Simulation summary

Formula & Symmetry & Case & Theory & Remark & Result \\
\hline
(010)-oriented β-Ga2O3 with a hydroxylated surface, 5.8 terminal and 5.8 bridge-bonded OH per nm² & - & reaction O-H* + InCl3 → O-InCl2* + HCl (first ligand exchange), in-plane supercell area 1.37 nm² & RPBE//r²SCAN+rVV10 & not checked against measurements; a more strongly bound state lies off this path & pre-reaction adsorption energy, negative when bound -0.09 eV \\
bare Ge(001)-2×1 & - & band of the bend of GeH bonded to three Ge (one mode per cell) at the reacting site after the step SiH2Cl2(g) → SiHCl2* + H* (at the two atoms of one dimer (bare Ge and bare Ge)), 2.6 nm² per periodic cell & rev-vdW-DF2 & not checked against measurements; the product may have lower forms & integrated IR absorption intensity per cell, polarised along the surface normal 0.2 km/mol \\
a-SiO2, surface OH number density = 4.1 per nm² & - & etch step (*O)2Si(OH)2 + HF(g) + HF(g) → (*O)SiF(OH)2 + *OH + HF(g) (HF breaking the Si-O back bond, with a second HF as the proton's relay), one Si at the site coordinated before the step to O at 1.60, 1.63, 1.64 and 1.64 Å, 1.45 nm² simulation cell & transition-state theory on RPBE//r²SCAN+rVV10 & r2SCAN+rVV10 missed its lab check on barriers; a higher saddle may lie on the way; one patch of a glass that a learned potential made; one site of one small amorphous model; the surface is metastable, as it has a lower form & log10 k_ads→TS (s⁻¹) at 25 °C, adsorbed state as reactant -11.8; log10 k_ads→TS (s⁻¹) at 250 °C, adsorbed state as reactant -1.9; log10 k_ads→TS (s⁻¹) at 600 °C, adsorbed state as reactant 3.3 \\
monoclinic HfO2 & P21/c & In on Hf's site next to Y on Hf's site, charge -1, spin 1/2, about C1 symmetry, nucleus: O with 2 Hf at 2.14 to 2.18 Å, 1 In at 2.19 Å and 1 Y at 2.32 Å, 2.47 Å from the atom with the most spin & r²SCAN on HSE06 geometries & this charge is never the stable one & net unpaired spin inside the atomic Voronoi polyhedron 0.106 electrons \\
hydroxylated wurtzite ZnO(0001) with 5.6 bridging OH/nm² & - & reaction O-InMe(dmp)* + H2O → O-In(OH)(dmp)* + CH4 (co-reactant's ligand exchange; following O-H* + InMe2(dmp) → O-InMe(dmp)* + CH4; the grafted In is bonded to one O and one OH of the surface; dmp = 3-dimethylaminopropyl), in-plane supercell area 1.08 nm² & r²SCAN+rVV10 & other bonds change too; the polar slab has an unscreened field; the reference surface relaxed to a lower form & ΔE_ZPE of the intrinsic activation barrier (adsorbed state → TS) -0.09 eV; ZPE correction to the apparent activation barrier, measured from the separated reactants 0.04 eV; change in the reaction energy on including ZPE, for separated reactants going to separated products 0.05 eV \\
cubic CZr & Fm-3m, cubic & point defect Os_Zr, chemical potentials bounded by the elemental phases or spontaneous vacancy formation, competing compounds not considered & PBEsol on r²SCAN geometries & not checked against measurements & solution energy of Os under Zr-rich conditions, relative to bulk Os 3.30 eV; solution energy of Os under C-rich conditions, relative to bulk Os 2.34 eV \\
self-trapped holes (a peroxide at charge +2) in amorphous In-Zn oxide (In:Zn = 5:1) & - & on atoms within a few Å of an O site at the top of the valence band, originally bonded to In at 2.16 Å, In at 2.16 Å, In at 2.25 Å, In at 2.49 Å & DD-PBE0 & a learned potential made the glass; not checked against measurements, and a related check on crystals missed; a single hole may be bound too weakly; one site in one model & E_CBM - E(1+/2+) 1.12 eV; donor ionization energy (0/1+) 1.63 eV; E(1+/2+) - E_VBM 1.54 eV; E(0/1+) - E_VBM 1.03 eV \\
bis(cyclopentadienyl)ruthenium adsorbed on a bare W(110) slab & - & molecular adsorption, coverage 0.88 nm⁻² & r²SCAN+rVV10 & partly dissociated, with a bond stretched by over 18% & adsorbate-induced work-function shift, Δφ -1.28 eV \\
gaseous InMe2(dmae) & - & name: (2-dimethylaminoethoxo)dimethylindium & binary-encounter-Bethe (BEB) theory on G0W0 levels//ωB97X-D3(BJ) & not checked against measurements & total cross section for ionization by electron impact at 10 eV 0.385 Å²; total cross section for ionization by electron impact at 12 eV 1.42 Å²; total cross section for ionization by electron impact at 15 eV 3.87 Å²; total cross section for ionization by electron impact at 20 eV 9.49 Å²; total cross section for ionization by electron impact at 30 eV 17.9 Å²; total cross section for ionization by electron impact at 50 eV 25.1 Å² \\
cubic RuSi & Pm-3m, cubic & Sb impurity, chemical potentials bounded by the elemental phases or spontaneous vacancy formation, competing compounds not considered & RPBE on r²SCAN geometries & the same calculation in r2SCAN missed its lab check; may not be converged with the cell's size; this route is in doubt & equilibrium activation energy for diffusion by the Ru vacancy mechanism, relative to its most stable site (Ru-rich limit) 6.71 eV; Si-rich equilibrium activation enthalpy of diffusion via V_Ru, with its most stable site as the zero of energy 5.29 eV \\
cubic InP & F-43m, cubic & N_P substitutional defect at a 90° Shockley partial with In core, Burgers vector 1/6⟨112⟩, line along ⟨110⟩, glide plane (111), core structure: glide set, with the double-period reconstruction, one defect per 16.7 Å of line & HSE06 on r²SCAN geometries & the same calculation in r2SCAN missed its lab check in Si & binding energy to the dislocation in charge state 0 (positive = attractive) 0.47 eV \\
gaseous YCl2Br & - & name: bromodichloroyttrium & binary-encounter-Bethe (BEB) theory on G0W0 levels//ωB97X-D3(BJ) & not checked against measurements & ionization rate constant Kiz for Maxwellian electrons at Te = 2 eV 3.9e-16 m³/s; ionization rate constant Kiz for Maxwellian electrons at Te = 3 eV 3.6e-15 m³/s; ionization rate constant Kiz for Maxwellian electrons at Te = 5 eV 2.4e-14 m³/s; ionization rate constant Kiz for Maxwellian electrons at Te = 10 eV 1.2e-13 m³/s \\